Simulation summary

## orthorhombic Ta3Si2B4 (No. 71)
r²SCAN results
net magnetization: 0.0 Bohr magnetons per atom

## Na3Mg4CdOF11 (Pm)
r2SCAN+rVV10 results
net magnetization: 0.0 Bohr magnetons per atom

## orthorhombic Sc3Re2Si3 (No. 63)
r²SCAN results
remark: the magnetic order is undecided
net magnetization: 0.1 Bohr magnetons per atom

## trigonal Mg3B14C6N8 (No. 147)
r²SCAN results
net magnetization: 0.0 Bohr magnetons per atom

## monoclinic La2PbSb3Se2 (No. 12)
r2SCAN+rVV10 results
net magnetization: 0.0 Bohr magnetons per atom

## tetragonal Hf15Ni29CdAl15 (No. 82)
r²SCAN results
net magnetization: 0.0 Bohr magnetons per atom

## MgO (I-43m)
r2SCAN0 results
net magnetization: 0.0 Bohr magnetons per atom

## RaAl3Si (P4/nmm)
r²SCAN results
net magnetization: 0.0 Bohr magnetons per atom

## tetradymite (Bi2Te2S)
r2SCAN+rVV10 results
net magnetization: 0.0 Bohr magnetons per atom

## hexagonal ZrZnPb (No. 194)
r²SCAN results
net magnetization: 0.0 Bohr magnetons per atom

## monoclinic K2C2O4·H2O (No. 15)
r²SCAN results
net magnetization: 0.0 Bohr magnetons per atom

## monoclinic LaYCu6Ga4Rh4O24 (No. 10)
r²SCAN results
net magnetization: 0.0 Bohr magnetons per atom

## Y4AuS2 (Cmcm)
r²SCAN results
net magnetization: 0.0 Bohr magnetons per atom

## monoclinic Mg3Se2S (No. 5)
r2SCAN+rVV10 results
net magnetization: 0.0 Bohr magnetons per atom

## tetragonal Tc3Ge5 (No. 118)
r²SCAN results
net magnetization: 0.1 Bohr magnetons per atom

## hexagonal TlLaSe2 (No. 194)
r²SCAN results
net magnetization: 0.0 Bohr magnetons per atom

## hexagonal Pt2TiAl (No. 194)
r²SCAN results
net magnetization: 0.0 Bohr magnetons per atom

## rhombohedral MgTlAs (No. 166)
rev-vdW-DF2 results
net magnetization: 0.0 Bohr magnetons per atom

## monoclinic Li2Tl3AgIn6Se12 (No. 8)
r2SCAN+rVV10 results
net magnetization: 0.0 Bohr magnetons per atom

## orthorhombic AlGeVO5 (No. 62)
r²SCAN results
net magnetization: 0.0 Bohr magnetons per atom

## tetragonal AgCuCdSnSe4 (No. 82)
r2SCAN+rVV10 results
net magnetization: 0.0 Bohr magnetons per atom

## orthorhombic YMoO3 (No. 62)
r2SCAN+U+rVV10 results
net magnetization: 0.0 Bohr magnetons per atom

## orthorhombic Ag47RhS24 (No. 38)
r2SCANh results
net magnetization: 0.0 Bohr magnetons per atom

## monoclinic W4MoCrZn6Al12 (No. 6)
r2SCAN+rVV10 results
net magnetization: 0.0 Bohr magnetons per atom